BLYP gives delta-MoN (space group P63mc) an E_f of -0.56 eV atom⁻¹. As measured, MoN (phase not stated) has a formation enthalpy of -70 kJ/mol.

GGA-PBE gives WC-type NbN (at the lattice parameters of WN) a N(E_F) of 0.095 states/eV per atom.

HSE06@PBE predicts that a 2D sheet of HfSSe (both in-plane lattice constants changed by -0.5%) has a calculated E_gap of 1.45 eV.

SevenNet-0 (machine-learned potential) predicts that PdCoGeSi (space group Pm) has an average volume per atom of 13.9 Å³ per atom.

GGA-PBEsol gives SnSi₃O₈ (space group C2) an average volume per atom of 15.6 Å³ per atom.

PET-OMat-S (machine-learned potential) gives YbAl2Sb2 (space group P-3m1) (remark: without LO-TO splitting) a maximum zone-center phonon frequency (no LO-TO splitting) of 228 cm⁻¹.

DFT-LDA predicts that Ta6GaSn (space group P-6m2) has a DOS within ~0.2 eV of E_F of 1.216 states/eV per atom.

GGA-PBE predicts that dhcp Co (space group P63/mmc) has a theoretical density of 9.017 g cm⁻³, an average nearest-neighbour interatomic distance of 2.479 Å, a cell parameter a of 2.491 Å, a cell length c of 8.078 Å and a mean distance d_avg of the 12 nearest atoms from the Co site of 2.485 Å. In the lab, Co (ε, hexagonal, P63/mmc) shows a density of 8800 kg/m³.